According to B2GP-PLYP-D3(BJ)//ωB97X-D3(BJ), the gas-phase dissociative ionization e⁻ + LaCl2(NMe2) → LaCl(NMe2)⁺ + Cl + 2 e⁻ (remark: not checked against measurements) has a thermochemical onset at 0 K of 10.51 eV. According to ωB97M-V//ωB97X-D3(BJ), SiOF2⁺ formation from gas-phase SiF3O (e⁻ + SiF3O → SiOF2⁺ + F + 2e⁻) (remark: not checked against measurements) has a thermochemical onset at 0 K of 15.74 eV. At the ωB97M-V//ωB97X-D3(BJ) level, the gas-phase ion-pair formation e⁻ + GeMeF2 → GeF2⁻ + CH3⁺ + e⁻ (remark: not checked against measurements) shows a thermochemical onset at 0 K of 9.97 eV. At the B2GP-PLYP-D3(BJ)//ωB97X-D3(BJ) level, the CI + N⁺ + 2e⁻ channel in the electron ionization of gas-phase ICN (parent molecule: cyanogen iodide) (remark: this method's mean absolute error is over its lab check's limit) shows a thermochemical onset at 0 K of 22.82 eV.